DFT results

formula	space group	method	result
TeO2	Fdd2	r2SCAN+SOC	valence spin splitting 6 meV; conduction spin splitting 6 meV; conduction spin splitting coefficient α 0.18 eV Å
C10H10Br2Cu2N2	P-1	r2SCAN+SOC	valence spin splitting 0.00 meV; valence spin splitting coefficient α 0.00 eV Å; conduction spin splitting 0.00 meV; conduction spin splitting coefficient α 0.00 eV Å
Ca6P3N	No. 148	r2SCAN+SOC	valence spin splitting 0.00 meV; valence spin splitting coefficient α 0.00 eV Å; conduction spin splitting 0.00 meV; conduction spin splitting coefficient α 0.00 eV Å
ordered Rb1.5Na0.5CeTe3	No. 12	r2SCAN+SOC	valence spin splitting 0.00 meV; valence spin splitting coefficient α 0.00 eV Å; conduction spin splitting 0.00 meV; conduction spin splitting coefficient α 0.00 eV Å
Rb2SrAg2H6	No. 166	r2SCAN+SOC	valence spin splitting 0.00 meV; valence spin splitting coefficient α 0.00 eV Å; conduction spin splitting 0.00 meV; conduction spin splitting coefficient α 0.00 eV Å
K4TlY3O8	No. 166	r2SCAN+SOC	valence spin splitting 0.00 meV; valence spin splitting coefficient α 0.00 eV Å; conduction spin splitting 0.00 meV; conduction spin splitting coefficient α 0.00 eV Å
C6H4O4N2·2H2O	No. 2	r2SCAN+SOC	valence spin splitting 0.00 meV; valence spin splitting coefficient α 0.00 eV Å; conduction spin splitting 0.00 meV; conduction spin splitting coefficient α 0.00 eV Å
KYSiSe4	No. 4	r2SCAN+SOC	valence spin splitting 7 meV; valence spin splitting coefficient α 0.11 eV Å; conduction spin splitting 3 meV
CaIr2P2	No. 154	r2SCAN+SOC	valence spin splitting 120 meV; conduction spin splitting 180 meV
RbNa8Ga3P6	No. 62	r2SCAN+SOC	valence spin splitting 0.00 meV; valence spin splitting coefficient α 0.00 eV Å; conduction spin splitting 0.00 meV; conduction spin splitting coefficient α 0.00 eV Å
C9H10BF3N3P	P21	r2SCAN+SOC	valence spin splitting 0.00 meV; conduction spin splitting 0.00 meV
Mg3V2O8 (magnesium orthovanadate)	No. 64	r2SCAN+SOC	valence spin splitting 0.00 meV; valence spin splitting coefficient α 0.00 eV Å; conduction spin splitting 0.00 meV; conduction spin splitting coefficient α 0.00 eV Å
C4H4N2O3	P21/c	r2SCAN+SOC	valence spin splitting 0.00 meV; valence spin splitting coefficient α 0.00 eV Å; conduction spin splitting 0.00 meV; conduction spin splitting coefficient α 0.00 eV Å
Na4Lu(CO3)3F	No. 9	r2SCAN+SOC	valence spin splitting 0.00 meV; conduction spin splitting 0.00 meV
YAgCdF6	P42nm	r2SCAN+SOC	valence spin splitting 5 meV; conduction spin splitting 0.00 meV
RbKTe5	No. 8	r2SCAN+SOC	valence spin splitting 0.00 meV; valence spin splitting coefficient α 0.06 eV Å; conduction spin splitting 12 meV